trigonal RbLiHgF6 (P312, trigonal) by DFT (LDA) -> calculated Eg 0.0 eV
monoclinic CdHgSTe (Cm, monoclinic), strained +2.4% in shear between [010] and [001] by PET-OMAD-S (machine-learned potential) -> strain-induced change in total energy 0.762 meV atom⁻¹, shear stress 0.348 GPa
MgHg2Zn2S5 (I-4m2) by DFT-PBEsol (remark: doubtful) -> mean high-frequency relative permittivity 7.310, orientationally averaged refractive index in the long-wavelength limit 2.704
tetragonal Ta2MoLi (P4/mmm, tetragonal) by DFT-r2SCAN -> electron-phonon resistivity at 300 K 25 micro-ohm cm
monoclinic B4As3P (Cm, monoclinic) by DFT-r2SCAN -> average distance between P and its 4 nearest neighbours 1.997 Å, average distance between As and its 4 nearest neighbours 2.061 Å
tetragonal Ca4ZnO5 (I4, tetragonal), strained +1.8% in shear between [001] and [110] by PBEsol+U -> calculated minimum direct band gap 3.250 eV
cubic Ir2CuTa (Fm-3m, cubic) by DFT-HSE06 -> wavenumber of the lowest-lying optical phonon at the Brillouin zone centre (negative if imaginary) 163.0 cm-1
ZrSi (Fm-3m) by r²SCAN-L -> near-Fermi-level density of states (DOS, window half-width ≈ 0.2 eV) 0.233 states/eV per atom, average electron speed at the Fermi level 4.455 10⁵ m/s, ΔE (vs. Cmcm phase) 182.6 meV atom⁻¹